Formula  Space group  System  Functional  Remark  Result  observed
alpha-Ta2C  P-3m1  (10-10) surface, 13.4 Å film  PBEsol  -  density of states within about 0.2 eV of the Fermi level 0.645 states/eV per atom  -
CoNiSi2  Pmc2_1  (010) facet, 5.7 Å film  rev-vdW-DF2  -  density of states within about 0.2 eV of the Fermi level 0.749 states/eV per atom  -
ZrTi2N3  Immm  (010) surface, 6.5 Å film  r²SCAN  -  density of states within about 0.2 eV of the Fermi level 0.400 states/eV per atom  -
TiMoN2  P-3m1  -  PBE  -  density of states within about 0.2 eV of the Fermi level 0.294 states/eV per atom; mean Fermi velocity 3.544 10⁵ m/s  -
ordered Sn0.5Ge0.5  F-43m  -  PBE  doubtful  density of states within about 0.2 eV of the Fermi level 0.058 states/eV per atom  -
LiRuGa2  Fm-3m  (110) surface, 4.3 Å film  PBE  -  density of states within about 0.2 eV of the Fermi level 0.579 states/eV per atom  -
RuCoNi  P3m1  -  PBEsol  -  density of states within about 0.2 eV of the Fermi level 1.479 states/eV per atom; mean Fermi velocity 2.868 10⁵ m/s; spin polarisation near the Fermi level -19.99 %; largest spin moment on one atom 1.509 μB  -
CdI2-type PtSe2  -  nanosheet, 3 layers  PBE  doubtful  density of states within about 0.2 eV of the Fermi level 0.156 states/eV per atom  -
RuPdSi4  R-3m  (11-20) facet, 8.1 Å film  PBE  -  density of states within about 0.2 eV of the Fermi level 0.425 states/eV per atom  -
MnVO4  Cmmm  -  RPBE  -  density of states within about 0.2 eV of the Fermi level 0.331 states/eV per atom; spin polarisation near the Fermi level 85.91 %; largest spin moment on one atom 3.042 μB  -
NbZrCN  P4/mmm  (110) facet, 4.5 Å film  LDA  -  density of states within about 0.2 eV of the Fermi level 0.446 states/eV per atom  -
PtTe  R-3m  nanosheet, 3 layers  rev-vdW-DF2  -  density of states within about 0.2 eV of the Fermi level 0.505 states/eV per atom  -
MnS  Fm-3m  -  PBE  -  density of states within about 0.2 eV of the Fermi level 0.698 states/eV per atom; mean Fermi velocity 5.894 10⁵ m/s; spin polarisation near the Fermi level -27.32 %; largest spin moment on one atom 3.524 μB  MnS (α, Fm-3m): ordered moment 5 μB (for Mn, low temperature, neutron diffraction)
TaW  -  thin (100)-oriented layer, about 11 Å thick, with Nb for the outermost W  PBEsol  -  density of states within about 0.2 eV of the Fermi level 1.161 states/eV per atom  -
LaSe  -  thin (110)-oriented layer, about 8 Å thick, with Y for the outermost La  PBEsol  -  density of states within about 0.2 eV of the Fermi level 0.612 states/eV per atom  -
PtCu2Al2  C2/m  (001) facet, 8.9 Å film  PBE  -  density of states within about 0.2 eV of the Fermi level 0.323 states/eV per atom  -
Pd3In  Pm-3m  (111) facet, 6.8 Å film  LDA  -  density of states within about 0.2 eV of the Fermi level 0.816 states/eV per atom  -
rock-salt TiN  Fm-3m  (001) surface, 8.5 Å film  LDA (VWN)  -  density of states within about 0.2 eV of the Fermi level 0.572 states/eV per atom  -
fluorite-type PtSn2  -  (111) facet, 15.1 Å film  MS2  -  density of states within about 0.2 eV of the Fermi level 0.464 states/eV per atom  -
Mn3Sn  P6_3/mmc  (0001) facet, 4.2 Å film  PBEsol  -  density of states within about 0.2 eV of the Fermi level 1.354 states/eV per atom; spin polarisation near the Fermi level 11.12 %; largest spin moment on one atom 2.739 μB  -
GaAl6  C2/m  (100) facet, 4.7 Å film  PBEsol  -  density of states within about 0.2 eV of the Fermi level 0.457 states/eV per atom  -
TiSb2  -  thin (101)-oriented layer, about 11 Å thick  r²SCAN  -  density of states within about 0.2 eV of the Fermi level 0.555 states/eV per atom  -
TiTaGeSi3  C2  (100) surface, 4.3 Å film  RPBE  -  density of states within about 0.2 eV of the Fermi level 0.486 states/eV per atom  -
PtNiGeSi  P2_1/m  (010) facet, 7.1 Å film  PBE  -  density of states within about 0.2 eV of the Fermi level 0.441 states/eV per atom  -